(1 0 1)-oriented orthorhombic In1 K1 Te1 surface (space group Pnma)
functional: r2SCAN
remark: perhaps lowered by a distortion
surface energy: 0.19 J/m²

(0 1 0)-oriented triclinic Al4 O11 Y4 surface (space group P1)
functional: r2SCAN
surface energy: 1.59 J/m²

(1 0 1)-oriented triclinic Al2 Ca4 Ge2 O12 surface (space group P1)
functional: r2SCAN+rVV10
remark: may be polar
surface energy: 1.42 J/m²

(3 2 1)-oriented cubic C3 Sr2 surface (space group I-43d)
functional: PBEsol
surface energy: 0.73 J/m²

(0 1 0)-oriented orthorhombic Hf1 N4 Ti1 Zn2 surface (space group Pmn21)
functional: r2SCAN
surface energy: 0.97 J/m²

Ba2Mn3GaGeAs3 (space group P1), (11-2) surface
functional: r2SCAN
surface energy: 0.59 J/m²

(1 0 1)-oriented tetragonal Al1 Ni1 Si1 surface (space group P4/nmm), ISPIN = 1
functional: r2SCAN
surface energy: 1.57 J/m²

Mg3H4O (space group P3m1), (0001) surface, another cut
functional: r2SCAN+rVV10
surface energy: 0.12 J/m²

(0 1 3)-oriented orthorhombic Mo1 O2 S2 W1 surface (space group Pmc21)
functional: r2SCAN+rVV10
remark: may be polar
surface energy: 1.20 J/m²

(1 1 0)-oriented tetragonal Co1 Ni5 Si2 surface (space group P4/mmm)
functional: r2SCAN
surface energy: 2.48 J/m²

(3 1 0)-oriented cubic Ag1 In3 surface (space group Pm-3m)
functional: PBEsol
remark: perhaps lowered by a distortion
surface energy: 0.44 J/m²

(2 0 -3)-oriented monoclinic As1 Br1 I6 Mg2 surface (space group C2/m)
functional: r2SCAN
surface energy: 0.10 J/m²